SiO2 in the amorphous state, reaction Si-O + HCl → Si-Cl + H-O of one molecule with one Si-O bond, at the bond with the lowest transition state found by r2SCAN on r2SCAN+rVV10 geometries (remark: barely checked against measurements; a learned potential made the glass; probably about 0.2 eV too low, to judge by coupled cluster on molecules; a higher saddle may lie on the way) => activation barrier (from the molecule's lowest state beside the bond) 1.03 eV
F-terminated Si(100)-(2×1) (one F per dimer atom), etch step (*Si)SnF3 + HF(g) → *SiH + SnF4(g) (HF breaking the last Sn-Si back bond; once the site has reacted with 2 F2; Sn in place of the reacting Si atom), 1.18 nm² cell by rev-vdW-DF2//r2SCAN+rVV10 (remark: r2SCAN+rVV10 missed its lab check on barriers) => activation barrier (from the adsorbed state) 1.83 eV, transition-state energy (relative to the separated reactants) 1.46 eV